Calculated properties

According to rev-vdW-DF2//r²SCAN+rVV10, a neutral Si atom on C's site in clean diamond(001)-2×1 (1.01 nm² cell) (remark: r2SCAN+rVV10 missed its lab check; its electronic state is in doubt) has a segregation energy from the ninth atomic layer to the second atomic layer (negative if favourable) of -2.43 eV, a segregation energy from the ninth atomic layer to the third atomic layer (between the dimer rows) (negative if favourable) of -2.03 eV, a segregation energy from the ninth atomic layer to the fourth atomic layer (between the dimer rows) (negative if favourable) of -1.44 eV and a segregation energy from the ninth atomic layer to the sixth atomic layer (negative if favourable) of -0.07 eV.

At the HSE06-D3(BJ)//r²SCAN+rVV10 level, a neutral P atom on C's site in clean diamond(001)-2×1 (in-plane supercell area 1.01 nm²) (remark: r2SCAN+rVV10 missed its lab check; a carrier lies partly on the slab's underside; a structure isn't fully relaxed; its electronic state is in doubt; the reference's carrier lies at the surface, so it depends on that one's depth) shows a segregation energy from the ninth atomic layer to the second atomic layer (negative if favourable) of -3.28 eV.

According to HSE06-D3(BJ)//r²SCAN+rVV10, a neutral Te atom on Si's site in unpassivated, adsorbate-free Si(001) surface, 2×1 (in-plane supercell area 2.36 nm²) (remark: r2SCAN+rVV10 missed its lab check; a structure isn't fully relaxed; its electronic state is in doubt; may include the trapping of the dopant's carrier) has a segregation energy from the ninth atomic layer to the second atomic layer (negative if favourable) of -1.55 eV, a segregation energy from the ninth atomic layer to the third atomic layer (between the dimer rows) (negative if favourable) of -0.77 eV, a segregation energy from the ninth atomic layer to the fourth atomic layer (between the dimer rows) (negative if favourable) of -0.73 eV and a segregation energy from the ninth atomic layer to the sixth atomic layer (negative if favourable) of -0.40 eV.